Calculated properties

| crystal | case | method | remark | result |
|---|---|---|---|---|
| bare Mo(110) | Ti atom (bonded to 4 I, and to 4 Mo of the surface) of intact adsorbed TiI4, coverage 0.89 per nm² | PBEsol ΔSCF on r2SCAN+rVV10 geometries | not checked against measurements; partly dissociated, with a bond stretched by over 18%; at best metastable, as a reacted form is lower; less sure for a transition metal in a compound | core-level Ti 2p3/2 binding-energy shift (relative to Ti bonded to 4 I in gaseous titanium tetraiodide, after adding the adsorbate-free surface's work function) -4.18 eV |
| OH-terminated anatase TiO2(001) (4.7 terminal OH nm⁻²) | surface Ti atom (bonded to 5 O, and to N of the adsorbate; 1.6 Å below the adsorbate-free surface's top heavy atom) beside intact adsorbed 1,2,4-triazole, adsorbed at a surface density of 0.78 × 10¹⁴ per cm² | PBEsol ΔSCF on r2SCAN+rVV10 geometries | the real surface's full reconstruction is left out; less sure for a transition metal in a compound | Ti 2p3/2 binding energy shift relative to the substrate peak 0.06 eV |